Computed values

crystal, space group, method, volume [Å³/atom]
cubic Y2NiRh, #225, DFT (PBEsol), 19.0
YIn5As6, Cm, r2SCAN meta-GGA, 29.4
orthorhombic TaW2Si6, #21, r2SCAN meta-GGA, 13.7
hexagonal Zr2MoC3, #194, r2SCAN meta-GGA, 12.2